{"compound": "MgSc2Au2", "space_group": "P4/mbm", "method": "PET-OMat-S (machine-learned potential)", "bulk modulus [GPa]": 84}
{"compound": "HfNi5RuZn", "space_group": "Amm2", "method": "MACE-MPA-0 (machine-learned potential)", "bulk modulus [GPa]": 167}
{"compound": "Sc4SiGeO10", "space_group": "I-4m2", "method": "DFT (r2SCAN)", "bulk modulus [GPa]": 170}
{"compound": "BP2Ti6", "space_group": "P-62m", "method": "DFT (PBEsol)", "bulk modulus [GPa]": 175}
{"compound": "AlC2CrTi4", "space_group": "P-6m2", "method": "DFT (r2SCAN)", "bulk modulus [GPa]": 124}
{"compound": "IrSiSr", "space_group": "P4/nmm", "method": "MACE-MPA-0 (machine-learned potential)", "remark": "doubtful: it relaxed to a cell whose proportions differ from the given one's by over 8%", "bulk modulus [GPa]": 39}
{"compound": "OSc2Zr", "space_group": "Cmmm", "method": "hybrid DFT (HSE06)", "bulk modulus [GPa]": 103}
{"compound": "Ag2Au3CaMg", "space_group": "C2", "method": "PET-OMAD-S (machine-learned potential)", "bulk modulus [GPa]": 89}